First-principles data

crystal	case	method	remark	XPS chemical shift of Zr 3d5/2 from the substrate component [eV]	Zr 3d5/2 BE shift from the substrate line (initial-state part only) [eV]	Zr 3d5/2 final-state shift vs. the substrate line [eV]
ZrO2(-111) (monoclinic, hydroxylated, bridging OH at 4.5 nm⁻²)	surface Zr atom (bonded to 6 O, and to N of the adsorbate; 1.4 Å below the adsorbate-free surface's top heavy atom; one of 2 alike) beside intact adsorbed Hf(NEtMe)4, coverage 0.75 per nm²	r2SCAN ΔSCF on r2SCAN+rVV10 geometries	its lab check passed, but had no case like this; at best metastable, as a reacted form is lower; a bond of the surface opens; less sure for a transition metal in a compound	-0.02	0.06	-0.08